Simulation summary

According to r²SCAN, a substitutional carbon impurity at the arsenic site neighboring a hydrogen interstitial defect (C_{As}–H_{i}) in GaAs (gallium arsenide) (charge 0, atom: Ga with 1 C at 2.04 Å and 3 As at 2.47 to 2.52 Å, 2.0 Å from the defect) has a QTAIM atomic charge of Ga in the ground state of 0.83 e and a change in Ga Bader charge relative to the perfect crystal of 0.16 e. According to r²SCAN, a substitutional carbon impurity at the oxygen site neighboring a substitutional chlorine impurity at the oxygen site (C_{O}–Cl_{O}) in beta-gallium oxide (C2/m, No. 12) (charge -1, on the O site with 4 Ga at 1.87 to 2.07 Å and the O site with 3 Ga at 1.84 to 1.94 Å, atom: Ga with 1 C at 1.95 Å, 4 O at 1.98 to 2.09 Å and 1 Cl at 2.50 Å, 1.9 Å from the defect) has a QTAIM atomic charge of Ga in the ground state of 1.76 e and a change in Ga Bader charge relative to the perfect crystal of -0.24 e. According to r2SCAN on r2SCAN+rVV10 geometries, a surface Ga atom (bonded to 4 O, and to F of the adsorbate; 1.9 Å below the adsorbate-free surface's top heavy atom) beside reacted CF2 (split into CF (on Ga and O) and F (on Ga and Zn)) on clean amorphous InGaZnO4 (adsorbed at a surface density of 0.86 × 10¹⁴ per cm²) (remark: one small patch, and a learned potential made the glass; other products may be lower) has an atoms-in-molecules (AIM) charge on Ga in the ground state of 1.93 e and a Bader charge on core-ionised Ga, counting the hole's positive charge of 2.31 e. According to r²SCAN, a hydrogen interstitial defect neighboring a hydrogen interstitial defect (H_{i}–H_{i}) in GaN (gallium nitride) (in the q = 0 charge state) has a 3-atom average of the Ga net atomic charge (Bader) at 2.1 Å from the defect center of 1.63 e, a 3-atom average of the N net atomic charge (Bader) at 2.2 Å from the defect center of -1.60 e, a 3-atom average of the N net atomic charge (Bader) at 2.4 Å from the defect center of -1.61 e, a 3-atom average of the Ga net atomic charge (Bader) at 2.6 Å from the defect center of 1.61 e and a 2-atom average of the Ga net atomic charge (Bader) at 3.9 Å from the defect center of 1.61 e. According to r²SCAN, Ga on Ru's site at the coherent twin boundary on (10-11) in Ru (P63/mmc) has a Bader charge of Ga at the tighter fault-plane site of 0.40 e, a Ga nearest-neighbour distance at the tighter fault-plane site of 2.554 Å, a Bader charge of Ga far from the fault of 0.43 e, a dNN(Ga) far from the fault of 2.672 Å and a defect relaxation volume away from the fault, in the bulk-like region of 0.9 Å3.